First-principles data

## a-HfO2 with an OH site density of 6.7 sites/nm², reaction O-H* + Hf(MeCp)2Me(OMe) → O-Hf(MeCp)2Me* + MeOH (Hf(MeCp)2Me(OMe) = methoxo(methyl)bis(methylcyclopentadienyl)hafnium) at a full inhibitor layer of butanethiol (bound by BuSH + OH* → C4H9S* + H2O; 3.3 per nm²), less one molecule per cell,, A = 1.19 nm² per cell
r2SCAN+rVV10 results
remark: one patch of a glass that a learned potential made
Bader charge of the reacting H atom at the transition state: 0.63 e
Bader charge of the reacting Hf atom at the transition state: 2.31 e

## amorphous InGaZnO4 with a low mass density of 5.24 g cm⁻³, Ga atom (bonded to 4 O at 1.81 to 1.88 Å), quenched structure 5, no defects
DFT (r2SCAN) results
remark: such values missed their lab check; a learned potential made the glass
quadrupole coupling C_Q of ⁷¹Ga: -12.3 MHz
field-gradient asymmetry η: 0.43

## Mo(NH)Cl(ad) → MoNCl(ad) + H(ad) on β-Mo2N(001) (Mo/N-terminated)
r2SCAN+rVV10//rev-vdW-DF2 results
remark: the same calculation in rev-vdW-DF2 missed its lab check
activation barrier from the adsorbed reactant: 1.11 eV

## a-SiO2 with an OH site density of 4.1 sites/nm², inhibitor layer of (dimethylamino)dimethyl(3,3,3-trifluoropropyl)silane (bound by SiMe2(C2H4CF3)(NMe2) + H* → SiC5H10F3* + C2H7N), A = 1.45 nm² per cell
ωB97M-V//r2SCAN+rVV10 results
remark: r2SCAN+rVV10 missed its lab check on layers' densities and losses; one patch of a glass that a learned potential made; the slab has a lower form
reaction energy per added molecule (from 0 to 0.7 per nm²): -1.24 eV
reaction energy per added molecule (from 0.7 to 1.4 per nm²): -1.24 eV
reaction energy per added molecule (from 1.4 to 2.1 per nm²): -1.09 eV
reaction energy per added molecule (from 2.1 to 2.8 per nm²): -0.73 eV

## chlorine-terminated silicon (100) in the 2×1 reconstruction (one Cl at each end of every dimer), recoil ejection of Cl from the surface, kick 50° from the outward normal at a random open azimuth to the Cl atom, which has 1 Cl-Si bond to the surface and is outermost, 1.18 nm² cell at 0 K, one trajectory after a recoil of 5.899 eV
r2SCAN molecular dynamics results
force pulling the Cl back (at 16.68 fs): 2.24 eV/Å
force pulling the Cl back (at 39.2 fs): 0.79 eV/Å
force pulling the Cl back (at 68.08 fs): -0.01 eV/Å
force pulling the Cl back (at 99.98 fs): 0.04 eV/Å
force pulling the Cl back (at 129.4 fs): 0.01 eV/Å
force pulling the Cl back (at 162.96 fs): 0.05 eV/Å

## Ni2Al3 in P-3m1, no deviation from stoichiometry
r2SCAN + transition-state theory with r2SCAN vibrations results
remark: this method missed its lab check on diffusion in compounds; leaves out a mechanism that could be faster; a lower path may exist
Arrhenius activation energy at 300 °C of the net-transport (not tracer) diffusivity of Ni (along c): 3.53 eV
log10 of the net-transport (not tracer) diffusivity of Ni in cm²/s at 100 °C (along c): -48.2
log10 of the net-transport (not tracer) diffusivity of Ni in cm²/s at 300 °C (along c): -31.6
log10 of the net-transport (not tracer) diffusivity of Ni in cm²/s at 400 °C (along c): -27.0
prefactor of the net-transport (not tracer) diffusivity of Ni (along c): 0.3 cm²/s
activation volume of the net-transport (not tracer) diffusivity of Ni (along c): 0.85 atomic volumes

## amorphous In-Zn-O with In:Zn = 1:1, Zn atom (bonded to 4 O; 3.73 Å from the defect) at an O vacancy holding one H (charge +1; as H on metal; the missing O was bonded to 2 In and 1 Zn; nearest metals Zn at 1.9 Å, In at 1.9 Å, In at 2.1 Å, Zn at 3.4 Å and Zn at 3.5 Å)
LAK on r2SCAN geometries results
remark: such values missed their lab check; a learned potential made the glass
quadrupole coupling C_Q of ⁶⁷Zn: -18.5 MHz

## 3C-silicon carbide, carbon interstitial, 3C polytype, charge 0, spin 1, about D2d symmetry, nucleus: Si with 4 C at 1.85 to 1.89 Å, 4.37 Å from the atom with the most spin, mean of 8 alike
hybrid DFT (HSE06) results
net spin on the atom (in its Voronoi cell): 0.010 electrons
net s spin on the atom (in its PAW sphere): 0.002 electrons
net p spin on the atom (in its PAW sphere): 0.004 electrons
net d spin on the atom (in its PAW sphere): 0.001 electrons